Relaxed structures from a DFT study of interstitial Ni at the Ga core of the perfect 60° dislocation in GaAs (F-43m)

They can include metastable forms and reference structures, such as a clean host or a free molecule. Learned potentials proposed many of the starting structures, and made any amorphous part.

The defect in the dipole's cell (As288Ga288Ni, charge +2, net moment 1 μB), relaxed in r2SCAN:
577
Lattice="18.9511 -19.7375 -0.8986 22.6495 19.7375 0.508 0 0 16.0337" pbc="T T T"
As 24.839 -0.433 -0.233
As 23.013 -3.707 0.008
Ga 18.335 -2.875 -0.008
Ga 25.318 -2.873 0.013
Ga 23.183 -6.17 0.139
As 16.095 -3.746 0.082
As 20.658 -16.853 0.217
Ga 23.038 -16.021 0.21
As 23.194 -13.556 0.238
As 25.603 -10.282 0.23
Ga 20.936 -9.443 0.223
As 20.875 -6.984 0.161
As 27.941 -6.943 0.205
Ga 16.269 -6.185 0.222
As 30.287 -3.492 0.184
Ga 16.163 -15.981 0.286
As 16.291 -13.54 0.334
Ga 25.558 -12.77 0.253
Ga 18.598 -12.717 0.27
As 18.631 -10.267 0.269
Ga 27.948 -9.459 0.27
Ga 30.279 -6.041 0.27
Ga 14.073 -9.466 0.389
As 14.011 -7.046 0.391
Ga 11.639 -3.01 0.415
As 11.134 -0.637 0.383
As 11.788 -10.273 0.517
Ga 32.777 -2.821 0.48
Ga 9.472 -6.363 0.624
As 7.159 -7.045 0.73
As 33.408 -0.406 0.716
As 40.434 -0.437 0.684
Ga 36.026 0.536 0.668
As 9.465 -3.982 0.751
As 36.504 2.936 0.844
Ga 5.164 -2.854 0.88
Ga 32.141 4.009 1.027
Ga 34.451 7.062 0.968
As 5.705 -0.44 1.076
Ga 8.131 0.334 1.069
Ga 1.213 0.45 1.057
As 8.824 2.743 1.139
As 32.135 6.389 1.074
As 29.918 3.122 1.158
Ga 27.564 7.08 1.248
Ga 29.813 10.286 1.17
Ga 11.36 3.447 1.266
As 11.315 5.994 1.251
Ga 13.652 6.911 1.326
As 13.654 9.43 1.274
As 27.522 9.499 1.262
Ga 15.998 10.253 1.349
Ga 25.326 13.588 1.343
Ga 25.453 3.742 1.415
As 18.407 6.148 1.407
As 25.317 6.187 1.355
Ga 20.712 6.979 1.404
As 20.668 9.441 1.377
Ga 22.971 10.279 1.353
As 16.053 12.74 1.354
As 23.022 12.738 1.382
Ga 18.411 13.54 1.397
As 25.496 16.042 1.424
As 14.445 -0.538 1.544
As 16.256 2.833 1.462
As 23.218 2.858 1.505
Ga 18.56 3.683 1.492
As 18.597 16.009 1.456
Ga 20.975 16.86 1.46
As 21.371 -0.439 1.746
Ga 16.678 0.387 1.666
Ga 23.631 0.42 1.729
As 28.307 -0.362 1.763
As 19.517 -3.711 2.019
Ga 21.795 -2.879 1.982
Ga 30.317 0.891 2.005
As 26.595 -3.664 2.062
Ga 14.929 -2.92 2.067
Ga 28.935 -2.786 2.124
Ga 19.552 -16.012 2.228
Ga 22.048 -12.729 2.243
As 22.095 -10.265 2.229
Ga 24.426 -9.455 2.224
As 17.421 -7.003 2.227
As 24.386 -6.979 2.159
Ga 19.701 -6.165 2.157
Ga 26.712 -6.146 2.186
As 17.212 -16.873 2.267
As 19.717 -13.555 2.266
As 29.116 -10.329 2.293
Ga 17.489 -9.447 2.279
As 31.467 -6.907 2.306
Ga 15.191 -12.707 2.356
As 15.203 -10.277 2.38
Ga 12.869 -6.255 2.413
As 12.743 -3.844 2.4
Ga 10.64 -9.511 2.545
Ga 33.841 -6.142 2.452
As 33.98 -3.652 2.492
As 10.611 -7.115 2.602
Ga 36.412 -2.872 2.555
As 36.936 -0.432 2.674
Ga 39.338 0.437 2.681
Ga 6.069 -6.205 2.758
Ga 8.454 -3.089 2.795
Ga 32.611 0.757 2.806
As 6.152 -3.774 2.861
Ga 35.485 3.816 2.881
As 33.195 3.108 2.982
As 35.549 6.233 2.951
As 9.042 -0.724 3.096
As 2.271 -0.415 3.055
Ga 4.651 0.44 3.08
As 5.21 2.864 3.111
Ga 7.658 3.62 3.139
Ga 30.995 7.129 3.103
Ga 28.767 3.906 3.178
As 7.762 6.11 3.163
As 28.721 6.313 3.233
Ga 10.141 6.881 3.234
As 30.964 9.528 3.155
As 12.67 2.705 3.309
As 24.111 9.456 3.35
Ga 12.484 10.301 3.258
Ga 26.392 10.307 3.283
As 26.421 12.743 3.332
Ga 13.147 0.238 3.428
As 26.607 2.912 3.425
Ga 14.991 3.632 3.423
As 14.88 6.116 3.354
As 21.885 6.158 3.413
Ga 17.207 6.958 3.398
Ga 24.163 7.006 3.363
As 17.178 9.435 3.362
Ga 19.505 10.258 3.381
As 19.565 12.726 3.399
Ga 21.892 13.565 3.394
Ga 24.421 16.89 3.441
As 19.772 2.856 3.521
Ga 22.046 3.702 3.494
As 22.081 16.028 3.459
As 17.902 -0.442 3.717
Ga 20.166 0.41 3.71
Ga 27.062 0.496 3.714
As 24.838 -0.433 3.773
As 23.012 -3.708 4.017
Ga 18.335 -2.875 4
Ga 25.318 -2.872 4.021
Ga 23.181 -6.172 4.147
As 16.095 -3.747 4.09
As 20.651 -16.857 4.223
Ga 23.032 -16.022 4.217
As 23.194 -13.556 4.246
As 25.607 -10.277 4.238
Ga 20.932 -9.448 4.231
As 20.874 -6.988 4.169
As 27.954 -6.928 4.213
Ga 16.268 -6.186 4.23
As 30.327 -3.448 4.193
Ga 16.135 -16.022 4.283
As 16.282 -13.57 4.341
Ga 25.558 -12.767 4.26
Ga 18.587 -12.732 4.277
As 18.626 -10.277 4.277
Ga 27.953 -9.449 4.278
Ga 30.294 -6.008 4.278
Ga 14.071 -9.468 4.399
As 14.01 -7.048 4.4
Ga 11.639 -3.01 4.423
As 11.133 -0.637 4.391
As 11.786 -10.278 4.526
Ga 32.857 -2.753 4.497
Ga 9.471 -6.363 4.633
As 7.158 -7.045 4.74
As 40.411 -0.431 4.673
Ga 35.906 0.457 4.709
As 9.465 -3.982 4.759
As 33.501 -0.327 4.759
Ga 5.161 -2.854 4.889
As 36.473 2.874 4.856
Ga 32.15 3.973 5.03
Ga 34.449 7.056 4.978
As 5.704 -0.44 5.087
Ga 8.13 0.335 5.078
Ga 1.19 0.448 5.057
As 8.825 2.743 5.148
As 32.138 6.361 5.076
As 29.917 3.107 5.156
Ga 29.813 10.286 5.181
Ga 11.36 3.448 5.275
As 11.317 5.996 5.259
Ga 13.653 6.914 5.335
Ga 27.566 7.075 5.256
As 13.656 9.435 5.283
As 27.522 9.496 5.272
Ga 25.454 3.742 5.424
As 18.408 6.148 5.416
As 25.318 6.187 5.364
Ga 20.712 6.98 5.412
As 20.667 9.443 5.385
Ga 15.999 10.262 5.356
Ga 22.97 10.282 5.36
As 23.02 12.742 5.39
As 16.056 12.753 5.361
Ga 18.412 13.558 5.401
Ga 25.324 13.591 5.351
As 25.492 16.043 5.433
As 16.256 2.833 5.47
As 23.219 2.858 5.514
Ga 18.559 3.683 5.5
As 18.598 16.029 5.457
Ga 20.976 16.867 5.472
As 14.445 -0.538 5.552
Ga 16.678 0.387 5.673
Ga 23.631 0.42 5.735
As 21.372 -0.439 5.755
As 28.281 -0.363 5.776
As 19.516 -3.713 6.027
Ga 21.794 -2.88 5.989
As 26.6 -3.662 6.067
Ga 14.928 -2.921 6.076
Ga 28.943 -2.779 6.125
Ga 30.268 0.901 6.087
Ga 19.545 -16.015 6.233
As 22.095 -10.266 6.237
Ga 24.426 -9.455 6.232
As 17.42 -7.006 6.235
As 24.387 -6.978 6.167
Ga 19.7 -6.167 6.164
Ga 26.714 -6.143 6.191
As 17.208 -16.877 6.272
As 19.715 -13.558 6.274
Ga 22.046 -12.73 6.25
As 29.118 -10.325 6.301
Ga 17.487 -9.452 6.285
As 31.471 -6.898 6.312
Ga 15.187 -12.718 6.358
As 15.201 -10.285 6.386
Ga 12.868 -6.255 6.421
As 12.742 -3.844 6.408
Ga 33.845 -6.131 6.459
As 34.001 -3.641 6.51
Ga 10.639 -9.513 6.552
As 10.611 -7.116 6.61
Ga 36.434 -2.864 6.576
As 36.965 -0.431 6.697
Ga 39.347 0.429 6.69
Ga 6.068 -6.203 6.766
Ga 8.454 -3.089 6.803
Ga 32.566 0.733 6.811
As 6.151 -3.773 6.87
Ga 35.472 3.8 6.878
As 33.185 3.084 7
As 35.546 6.22 6.958
As 9.044 -0.724 7.103
As 2.257 -0.412 7.058
Ga 4.642 0.44 7.086
As 5.208 2.864 7.117
Ga 7.657 3.62 7.146
Ga 31.002 7.116 7.105
Ga 28.776 3.899 7.179
As 7.762 6.111 7.17
As 28.725 6.307 7.242
Ga 10.142 6.884 7.242
As 30.966 9.517 7.161
As 12.671 2.705 7.317
Ga 12.486 10.307 7.265
Ga 26.39 10.308 7.289
As 26.42 12.744 7.34
Ga 13.147 0.238 7.436
As 26.61 2.912 7.435
Ga 14.992 3.633 7.431
As 14.881 6.117 7.362
As 21.885 6.158 7.421
Ga 17.208 6.96 7.405
Ga 24.162 7.008 7.371
As 17.179 9.438 7.368
As 24.11 9.458 7.357
Ga 19.504 10.264 7.387
As 19.562 12.734 7.405
Ga 21.89 13.567 7.403
As 19.771 2.855 7.529
Ga 22.045 3.702 7.501
As 22.079 16.029 7.47
Ga 24.418 16.892 7.451
As 17.901 -0.443 7.724
Ga 20.164 0.41 7.717
Ga 27.051 0.495 7.728
As 24.83 -0.435 7.786
As 23.012 -3.709 8.023
Ga 18.334 -2.876 8.008
Ga 25.318 -2.873 8.025
As 16.094 -3.748 8.098
As 20.651 -16.856 8.229
Ga 23.032 -16.022 8.224
As 25.607 -10.277 8.246
Ga 20.931 -9.449 8.238
As 20.873 -6.988 8.176
As 27.953 -6.929 8.219
Ga 16.267 -6.187 8.237
Ga 23.181 -6.173 8.154
As 30.327 -3.45 8.199
Ga 16.135 -16.023 8.286
As 16.282 -13.571 8.347
As 23.193 -13.556 8.254
Ga 25.558 -12.768 8.268
Ga 18.587 -12.732 8.284
As 18.626 -10.278 8.284
Ga 27.953 -9.449 8.285
Ga 30.294 -6.01 8.285
Ga 14.07 -9.469 8.403
As 14.009 -7.049 8.407
Ga 11.639 -3.009 8.432
As 11.134 -0.636 8.4
As 11.787 -10.281 8.533
Ga 32.854 -2.758 8.509
Ga 9.471 -6.363 8.64
As 7.158 -7.046 8.746
As 40.413 -0.432 8.689
Ga 35.905 0.456 8.708
As 9.465 -3.982 8.767
As 33.5 -0.331 8.768
Ga 5.161 -2.854 8.897
As 36.473 2.873 8.86
Ga 32.154 3.969 9.038
Ga 34.45 7.053 8.982
As 5.703 -0.439 9.09
Ga 8.131 0.335 9.085
Ga 1.191 0.449 9.07
As 32.139 6.357 9.087
As 8.825 2.743 9.155
As 29.921 3.1 9.171
Ga 29.813 10.285 9.184
Ga 11.36 3.447 9.282
As 11.317 5.996 9.266
Ga 13.653 6.913 9.342
Ga 27.563 7.079 9.257
As 13.656 9.434 9.289
As 27.522 9.499 9.277
Ga 25.451 3.743 9.429
As 18.408 6.148 9.423
As 25.316 6.188 9.371
Ga 20.712 6.98 9.419
As 20.667 9.443 9.391
Ga 15.999 10.26 9.362
Ga 22.969 10.283 9.369
As 23.019 12.742 9.399
As 16.057 12.75 9.367
Ga 18.413 13.554 9.414
Ga 25.324 13.59 9.36
As 25.492 16.044 9.441
As 16.256 2.833 9.478
As 23.216 2.859 9.521
Ga 18.559 3.683 9.507
As 18.601 16.025 9.479
Ga 20.978 16.866 9.487
As 14.446 -0.538 9.56
Ga 16.679 0.387 9.682
Ga 23.622 0.42 9.743
As 21.365 -0.44 9.763
As 28.289 -0.365 9.785
As 19.516 -3.712 10.035
Ga 21.794 -2.881 9.997
As 26.594 -3.666 10.073
Ga 14.929 -2.921 10.084
Ga 28.933 -2.789 10.124
Ga 30.281 0.896 10.108
Ga 19.551 -16.012 10.239
As 22.095 -10.265 10.245
Ga 24.425 -9.456 10.239
As 17.42 -7.004 10.242
As 24.385 -6.98 10.174
Ga 19.7 -6.166 10.172
Ga 26.712 -6.148 10.197
As 17.212 -16.872 10.278
As 19.716 -13.555 10.281
Ga 22.047 -12.73 10.258
As 29.116 -10.33 10.308
Ga 17.488 -9.449 10.292
As 31.467 -6.909 10.318
Ga 15.189 -12.71 10.361
As 15.202 -10.279 10.393
Ga 12.869 -6.256 10.428
As 12.743 -3.845 10.416
Ga 33.842 -6.147 10.466
As 33.986 -3.66 10.521
Ga 10.64 -9.512 10.558
As 10.611 -7.115 10.617
Ga 36.415 -2.879 10.592
As 36.944 -0.438 10.707
Ga 39.342 0.437 10.699
Ga 6.069 -6.204 10.773
Ga 8.455 -3.089 10.811
Ga 32.608 0.751 10.818
As 6.152 -3.774 10.877
Ga 35.486 3.807 10.879
As 33.197 3.097 11.022
As 35.548 6.226 10.966
As 9.043 -0.724 11.111
As 2.268 -0.414 11.063
Ga 4.65 0.44 11.094
As 5.21 2.865 11.124
Ga 30.999 7.123 11.108
Ga 7.658 3.62 11.154
Ga 28.761 3.914 11.172
As 7.762 6.109 11.178
As 28.72 6.318 11.245
Ga 10.141 6.881 11.249
As 30.965 9.523 11.167
As 12.67 2.704 11.325
Ga 12.485 10.299 11.272
Ga 26.391 10.307 11.297
As 26.421 12.743 11.347
Ga 13.147 0.238 11.444
As 26.605 2.91 11.439
Ga 14.991 3.632 11.439
As 14.88 6.115 11.37
As 21.885 6.159 11.429
Ga 17.207 6.958 11.413
Ga 24.162 7.007 11.379
As 17.178 9.434 11.375
As 24.111 9.457 11.365
Ga 19.505 10.256 11.395
As 19.565 12.724 11.412
Ga 21.891 13.565 11.414
As 19.771 2.856 11.538
Ga 22.045 3.702 11.51
As 22.081 16.028 11.484
Ga 24.421 16.89 11.461
As 17.901 -0.443 11.734
Ga 20.164 0.411 11.728
Ga 27.039 0.491 11.722
As 24.821 -0.438 11.79
As 23.011 -3.709 12.032
Ga 18.335 -2.875 12.017
Ga 25.316 -2.876 12.033
As 16.095 -3.746 12.107
As 20.657 -16.852 12.236
Ga 23.038 -16.021 12.232
Ga 20.935 -9.444 12.246
As 20.874 -6.985 12.185
As 27.943 -6.942 12.227
Ga 16.269 -6.185 12.246
Ga 23.181 -6.172 12.162
As 30.295 -3.487 12.202
Ga 16.16 -15.986 12.286
As 23.194 -13.556 12.262
Ga 25.558 -12.77 12.276
Ga 18.597 -12.72 12.291
As 18.63 -10.269 12.293
As 25.604 -10.281 12.254
Ga 27.949 -9.459 12.294
Ga 30.281 -6.039 12.292
As 16.29 -13.544 12.355
Ga 14.072 -9.467 12.412
As 14.011 -7.047 12.416
Ga 11.639 -3.01 12.44
As 11.134 -0.637 12.407
As 11.787 -10.274 12.541
Ga 32.791 -2.824 12.513
Ga 9.472 -6.363 12.648
As 40.426 -0.434 12.686
Ga 36.042 0.516 12.744
As 7.158 -7.045 12.754
As 9.465 -3.982 12.775
As 33.426 -0.406 12.793
Ga 5.164 -2.854 12.905
As 36.503 2.924 12.875
Ga 32.151 3.992 13.047
Ga 34.45 7.061 12.989
As 5.704 -0.44 13.1
Ga 8.131 0.334 13.094
Ga 1.21 0.452 13.073
As 32.137 6.377 13.092
As 8.824 2.743 13.164
As 29.905 3.156 13.172
Ga 29.813 10.286 13.192
Ga 11.359 3.446 13.29
As 11.315 5.994 13.275
Ga 27.564 7.077 13.27
As 13.654 9.428 13.297
As 27.522 9.497 13.286
Ga 25.453 3.742 13.439
As 18.407 6.148 13.432
As 25.317 6.187 13.38
Ga 13.652 6.91 13.35
Ga 20.712 6.979 13.429
As 20.667 9.441 13.401
Ga 15.998 10.251 13.37
Ga 22.97 10.28 13.377
As 16.053 12.738 13.374
As 23.021 12.738 13.407
Ga 18.411 13.536 13.418
Ga 25.326 13.589 13.368
As 25.495 16.042 13.449
As 16.256 2.833 13.487
As 23.218 2.859 13.53
Ga 18.559 3.683 13.516
As 18.597 16.004 13.48
Ga 20.973 16.859 13.501
As 14.445 -0.538 13.569
Ga 16.678 0.387 13.691
As 21.369 -0.439 13.773
As 28.269 -0.387 13.778
Ga 23.628 0.421 13.756
Ga 30.237 0.911 13.949
As 19.517 -3.711 14.044
Ga 21.795 -2.88 14.007
As 26.589 -3.67 14.085
Ga 14.929 -2.92 14.092
Ga 28.931 -2.807 14.138
Ga 24.427 -9.455 14.249
As 24.384 -6.98 14.183
Ga 19.701 -6.165 14.181
Ga 26.71 -6.152 14.208
As 17.235 -16.809 14.291
Ga 19.581 -15.99 14.251
As 19.726 -13.539 14.291
Ga 22.056 -12.722 14.267
As 22.097 -10.26 14.254
As 29.112 -10.335 14.318
Ga 17.488 -9.448 14.302
As 17.421 -7.003 14.252
As 31.46 -6.921 14.329
Ga 15.186 -12.71 14.375
As 15.201 -10.279 14.403
Ga 12.869 -6.255 14.437
As 12.743 -3.844 14.425
Ga 33.835 -6.168 14.476
As 33.962 -3.684 14.526
Ga 10.64 -9.511 14.568
As 10.612 -7.114 14.627
Ga 36.397 -2.925 14.588
As 37.092 -0.512 14.702
Ni 34.72 -0.166 14.748
Ga 39.49 0.513 14.716
Ga 6.07 -6.205 14.782
Ga 8.456 -3.089 14.82
As 6.153 -3.774 14.886
Ga 32.444 0.793 14.873
Ga 35.47 3.811 14.895
As 33.17 3.115 15.031
As 35.542 6.23 14.974
As 9.044 -0.724 15.12
As 2.267 -0.413 15.075
Ga 4.65 0.44 15.103
As 5.209 2.864 15.134
Ga 30.998 7.129 15.121
Ga 7.658 3.619 15.163
Ga 28.765 3.912 15.213
As 7.76 6.108 15.187
As 30.965 9.528 15.176
As 12.67 2.704 15.334
As 28.722 6.318 15.259
Ga 10.14 6.878 15.259
Ga 12.481 10.291 15.281
Ga 26.392 10.307 15.306
As 26.607 2.91 15.45
Ga 14.991 3.632 15.448
As 14.88 6.115 15.379
As 21.885 6.158 15.438
Ga 17.207 6.957 15.423
Ga 24.163 7.006 15.388
As 17.177 9.434 15.386
As 24.111 9.456 15.374
Ga 19.505 10.256 15.405
As 19.563 12.723 15.423
As 26.422 12.743 15.356
Ga 21.891 13.559 15.42
Ga 13.147 0.238 15.453
As 19.771 2.856 15.546
Ga 22.046 3.702 15.519
As 22.087 16.022 15.488
Ga 24.425 16.891 15.468
As 17.901 -0.442 15.742
Ga 20.164 0.411 15.737
Ga 27.063 0.495 15.745
